Computed values

amorphous InGaZnO4 (cooled at 3 K/ps), O atom (bonded to 2 In and 2 Ga at 1.94 to 2.31 Å), defect-free, quenched sample 1 by HSE06 on r²SCAN geometries (remark: such values missed their lab check; a learned potential made the glass) => quadrupole coupling C_Q of ¹⁷O 4.42 MHz